Calculated properties

At the rVV10 level, rhombohedral CH6F6N3As in R-3m, no. 166 shows a lowest optical phonon frequency at Γ (imaginary shown as negative) of 49.57 1/cm. According to SevenNet-0 (machine-learned potential), Ir2AgCu4 in R3m has a lowest optical phonon frequency at Γ (imaginary shown as negative) of 28.81 1/cm. According to BEEF-vdW, rhombohedral YbLiSe2 in R-3m, no. 166 has a lowest optical phonon frequency at Γ (imaginary shown as negative) of -134.4 1/cm. At the rVV10 level, C18H12Br4 in P-1 (at 2 GPa) shows a lowest optical phonon frequency at Γ (imaginary shown as negative) of 42.50 1/cm. At the EAM (force field) level, Pt5Cu3 in P4/mmm shows a lowest optical phonon frequency at Γ (imaginary shown as negative) of 45.94 1/cm. According to MACE-MPA-0 (machine-learned potential), cubic Pt7Nb in Fm-3m, no. 225 has a lowest optical phonon frequency at Γ (imaginary shown as negative) of 60.26 1/cm. At the EAM (force field) level, tetragonal CuAg in P4/mmm, no. 123 (remark: doubtful: it relaxed to a cell whose proportions differ from the given one's by over 8%) shows a lowest optical phonon frequency at Γ (imaginary shown as negative) of 138.0 1/cm. At the PBEsol level, tetragonal ReAgO4 in I4_1cd, no. 110 shows a lowest optical phonon frequency at Γ (imaginary shown as negative) of 20.10 1/cm, a relative permittivity εr (electronic contribution, averaged over directions) of 4.036, a static refractive index n(0) averaged over directions of 2.009 and a ne − no of 0.109.